{"compound": "PrMgGa", "space_group": "P-62m", "system": "(11-21) surface", "method": "r2SCAN", "surface energy [J/m2]": 1.1}
{"compound": "HfO2: monoclinic HfO2 with 2 F and 1 Ti added, and 1 Hf and 1 O removed, structure faf289", "method": "Our DFT code (PBEsol)", "energy from the start [eV]": -0.19}
{"compound": "Lu2Ni2In", "space_group": "Cmmm, orthorhombic", "method": "r2SCAN+rVV10", "net magnetic moment [μB/atom]": 0.0}
{"compound": "WS2 with a WSe2 content of 12% and niobium doping of 10^20.6 cm⁻³, for a growth temperature of 1000 °C and an anion share of 0.75", "method": "HSE06 defect energies with mass action", "log10 of the holes per cm³": 20.60, "supersaturation [eV]": -0.00330}
{"compound": "cubic KMgCl3", "method": "r2SCAN", "electronic permittivity by r2SCAN": 2.66}
{"compound": "(111) surface of rhodium strained by −2% and held at 150 °C under a pressure of 10000 Pa", "method": "VASP (RPBE)", "lowest exchange energy with the second layer [eV]": 0.00, "barrier of O + H [eV]": 1.26, "barrier of OH + H [eV]": 0.88, "log10 of the cleaning time in seconds": 1.37}
{"compound": "Li3(SO4)Cl", "space_group": "P4/nmm, tetragonal", "system": "ion: Li, by: vacancy, directions: 1", "method": "r2SCAN (on a learned potential's structures, which DFT didn't relax again where its forces were small, with any size correction from that potential's own relaxations)", "migration barrier for Li by vacancies [eV]": 0.14}
{"compound": "LaSBr(0001)", "space_group": "R-3m, rhombohedral", "method": "r2SCAN+rVV10", "surface energy [J/m2]": 0.1}